First-principles data

| Compound | Space group | Case | Theory | Electron affinity [eV] | expt. |
|---|---|---|---|---|---|
| (11-20) Al2NP surface | R3m, No. 160 | 3.4 Å slab | PW91 | 3.0 | - |
| PtS2 (platinum disulfide) | P-3m1, No. 164 | freestanding sheet, 4-layer slab | DFT (PBE) | 4.7 | - |
| corundum-type In2O3 | R-3c | (0001) surface, 14.6 Å film | revPBE+D3(BJ) | 5.0 | In2O3 (Ia-3): electron affinity = 4.3 eV |
| (110) SrCaPCl surface | P4/mmm, No. 123 | 6.1 Å slab | r2SCAN meta-GGA | 2.2 | - |